First-principles data

r2SCAN+U run on Na3Ni2OsO6 (space group C2/m) finished: spacing between the uppermost valence band and the next one of like spin = 0.01 eV
r2SCAN+U+rVV10 run on Na2BaMnI6 (space group R3) finished: spacing between the uppermost valence band and the next one of like spin = 0.00 eV
r2SCAN run on F₅IrRb (space group #15) finished: spacing between the uppermost valence band and the next one of like spin = 0.00 eV
r2SCAN+U run on Na₂O₇V₃ (space group #147) finished: spacing between the uppermost valence band and the next one of like spin = 0.00 eV, energy spacing ΔE between the α- and β-spin valence-band tops = 2.12 eV
r2SCAN+U run on TiTaVO6 (space group P42nm) finished: spacing between the uppermost valence band and the next one of like spin = 0.00 eV
r2SCAN run on F₆LaNp (space group #44) finished: spacing between the uppermost valence band and the next one of like spin = 0.00 eV
r2SCAN run on GdLiOSe (space group #129) finished: spacing between the uppermost valence band and the next one of like spin = 0.00 eV
r2SCAN+U run on SrMo(PO4)2 (space group P-1) finished: spacing between the uppermost valence band and the next one of like spin = 0.23 eV
r2SCAN+rVV10 run on CsLiMnSe₂ (space group #119) finished: spacing between the uppermost valence band and the next one of like spin = 0.46 eV
r2SCAN run on CuMg₁₄O₁₆Zn (space group #47) finished: spacing between the uppermost valence band and the next one of like spin = 0.56 eV
r2SCAN run on CaF₆Os (space group #148) finished: spacing between the uppermost valence band and the next one of like spin = 0.62 eV
r2SCAN+U run on CaO₈P₂V₂ (space group #15) finished: spacing between the uppermost valence band and the next one of like spin = 0.00 eV, energy spacing ΔE between the α- and β-spin valence-band tops = 0.35 eV
r2SCAN+U run on MnO₃Sn (space group #167) finished: spacing between the uppermost valence band and the next one of like spin = 0.00 eV
r2SCAN run on Ba₂Cu₂NbNdO₈ (space group #123) finished: spacing between the uppermost valence band and the next one of like spin = 0.00 eV
r2SCAN run on NpO₆Sr₂Zr (space group #12) finished: spacing between the uppermost valence band and the next one of like spin = 0.01 eV
r2SCAN+U run on CaMg₆NiO₈ (space group #123) finished: spacing between the uppermost valence band and the next one of like spin = 0.39 eV